Simulation summary

We ran transition-state theory on PBEsol with r2SCAN+rVV10's prefactor on a single Au adatom on Cu(100) under 1.5% of biaxial tension (remark: not checked against measurements; the prefactor is assumed, and may be tenfold off) and found that its exchange frequency per pathway with a surface atom at 25 °C is 0.080 s⁻¹, its exchange frequency per pathway with a surface atom at 100 °C is 40 s⁻¹, its exchange frequency per pathway with a surface atom at 250 °C is 47000 s⁻¹ and its exchange frequency per pathway with a surface atom at 400 °C is 2.4e+06 s⁻¹. When a single Ir atom adsorbed on Ni(100) is calculated with transition-state theory on RPBE (remark: the same calculation in r2SCAN+rVV10 missed its lab check on barriers; the prefactor is assumed, and may be tenfold off), the exchange frequency per pathway with a surface atom at 25 °C is 0.00030 s⁻¹, the exchange frequency per pathway with a surface atom at 100 °C is 0.47 s⁻¹, the exchange frequency per pathway with a surface atom at 250 °C is 2100 s⁻¹ and the exchange frequency per pathway with a surface atom at 400 °C is 220000 s⁻¹. When a single Cu adatom on Al(111) with Ga in a quarter of its top layer is calculated with transition-state theory on PBEsol with r2SCAN+rVV10's prefactor (remark: not checked against measurements; the adatom is metastable, as it's lower once it enters or rearranges the surface; the added element's arrangement is assumed; the prefactor is assumed, and may be tenfold off), the exchange frequency per pathway with a surface atom at 25 °C is 7.5e+09 s⁻¹, the exchange frequency per pathway with a surface atom at 100 °C is 2.5e+10 s⁻¹ and the exchange frequency per pathway with a surface atom at 250 °C is 9.6e+10 s⁻¹. We ran transition-state theory on r2SCAN+rVV10 on a single Au adatom on Pt(100) (remark: this method missed its lab check on barriers; the prefactor is assumed, and may be tenfold off) and found that its exchange frequency per pathway with a surface atom at 25 °C is 130 s⁻¹, its exchange frequency per pathway with a surface atom at 100 °C is 14000 s⁻¹, its exchange frequency per pathway with a surface atom at 250 °C is 3.1e+06 s⁻¹ and its exchange frequency per pathway with a surface atom at 400 °C is 6e+07 s⁻¹. We ran transition-state theory on r2SCAN+rVV10 on a lone cobalt adatom on a pseudomorphic Ru monolayer film on Mo(110) (remark: not checked against measurements; the adatom is partly embedded, or the surface buckles under it; probably depends on the cell's size; the added element's arrangement is assumed; the prefactor is assumed, and may be tenfold off) and found that its exchange frequency per pathway with a surface atom at 25 °C is 1.2 s⁻¹, its exchange frequency per pathway with a surface atom at 100 °C is 540 s⁻¹, its exchange frequency per pathway with a surface atom at 250 °C is 620000 s⁻¹ and its exchange frequency per pathway with a surface atom at 400 °C is 3.3e+07 s⁻¹.